formula  symmetry  theory  mean electron mass [m_e]
tetragonal Rb4NaInLi2Te4  I-42m  PBEsol  0.42